DFT results

Compound  Symmetry  Method  Volume [A^3/atom]
Sc2Y2GaP5  R-3m  PET-OMAD-S (machine-learned potential)  19.4